First-principles data

- bare TiN(100), Mo(CO)6 adsorbed on a full inhibitor layer of isopropanol (bound by iPrOH → C3H7O* + ½ H2; 5.0 per nm²), 1.78 nm² cell: r²SCAN+rVV10 (remark: its electronic state is in doubt) d(O_mol···H_inh), shortest 2.62 Å, height of the precursor Mo atom above the topmost heavy atom of the undisturbed layer 3.8 Å, Bader charge of the adsorbate -0.05 e